Calculated properties

HSE06 (partly with r2SCAN force constants) + T-matrix and Boltzmann transport run on InP, In-site Mo, q = +1, S = 2/2, without phonon–carrier scattering, n_def = 1×10²⁰ cm⁻³ (remark: the same calculation in r2SCAN missed its lab check on dopants that give free carriers; the defect's scattering is probably a little low; leaves out scattering by the defect's spin or reorientation) finished: average defect scattering rate of 0.5 THz phonons from the force-constant difference alone = 0.0099 ns⁻¹, average defect scattering rate of 1 THz phonons from the force-constant difference alone = 0.32 ns⁻¹, average defect scattering rate of 1.5 THz phonons from the force-constant difference alone = 3.7 ns⁻¹, average defect scattering rate of 2 THz phonons from the force-constant difference alone = 20 ns⁻¹, average defect scattering rate of 3 THz phonons from the force-constant difference alone = 23 ns⁻¹
r2SCAN+rVV10//rev-vdW-DF2 run on reaction MoCp(CO)2(NO)* + H* → Mo(CO)2(NO)* + CpH* on Mo(110) (remark: this method puts whole depositions too far uphill) finished: reaction energy with each species adsorbed separately = 0.86 eV
HSE06 on r2SCAN geometries run on low-density amorphous structure of InGaZnO4 at 4.75 grams per cubic centimetre, O atom (bonded to 1 In and 2 Zn; 3.29 Å from the defect) at interstitial H (charge -1; as a hydroxyl; nearest metals Zn at 2.6 Å, Zn at 2.6 Å, In at 2.7 Å, Ga at 2.8 Å and Ga at 3.1 Å) (remark: such values missed their lab check; a learned potential made the glass; metals trap two of the electrons, and in HSE06 such forms are almost never as stable as charge +1) finished: ¹⁷O C_Q = 5.55 MHz
DFT (r2SCAN) run on Ga-Zn-O in the amorphous phase (Ga:Zn at. ratio 5:1), O atom (bonded to 2 Ga and 1 Zn; 2.84 Å from the defect) at an O vacancy holding one H (charge +1; as H on metal; the missing O was bonded to 3 Ga; nearest metals Ga at 2.0 Å, Ga at 2.4 Å, Ga at 2.5 Å, Ga at 3.1 Å and Zn at 3.5 Å) (remark: not checked against measurements; a learned potential made the glass; without the cell's charged background, about 0.2 eV higher per unit of positive charge; with the core hole its sign may differ) finished: O 1s BE shift (initial state only) vs. mean O BE of the defect-free film = 0.21 eV, O 1s BE shift (initial state only, same atom, defective minus pristine) = 0.32 eV
r2SCAN+rVV10 run on antiparallel bilayer of CdI2-type ZnCl2 on H-MoTe2 in AbA AcB stacking, stacking notation starts at the bottom, capitals mark anions, common in-plane lattice imposed on the layers (remark: not checked against measurements) finished: total energy minus that of the AbA BaC stacking sequence = 55.50 meV per unit cell, spacing of the atomic planes bounding the van der Waals gap = 3.971 Å, electrostatic potential of the top vacuum region relative to the bottom one = 71.2 mV
r2SCAN+rVV10 run on a 6-atom Ru cluster on Ir(111), lowest form found, unreacted with the surface (remark: this method missed its lab check; the program warned about an electronic state) finished: cluster binding energy per atom vs. separated adatoms on the surface (positive = bound) = 0.67 eV, single-atom removal energy, referenced to an isolated adatom on the surface = 1.09 eV, E_form per atom (vs. bulk metal) = 1.05 eV, E_bind per atom, free-atom reference (positive = stable) = 5.62 eV, E_4 + E_2 − EN (adsorbed clusters, N the total number of atoms) = 1.68 eV, E_3 + E_3 − EN (adsorbed clusters, N the total number of atoms) = 1.47 eV
DFT (PBEsol) run on TiN, Ti-site Sn (remark: not checked against measurements) finished: V_rel = 7.0 Å3, biaxial strain coefficient of the formation energy, (001) plane, tensile strain positive = -210 meV/%, ∂E_form/∂ε for [100] uniaxial loading with free lateral relaxation, tensile strain positive = -87 meV/%
r2SCAN+rVV10 run on layered hexagonal AlN co-doped with 8.33 cat% Ca and 8.33 cat% Si, held flat, epitaxial constraint: wurtzite-phase (0001), biaxial strain +1%, single quasirandom configuration, Al40Ca4Si4N48 finished: CN_eff(N) = 3.5, average bond length of N = 1.848 Å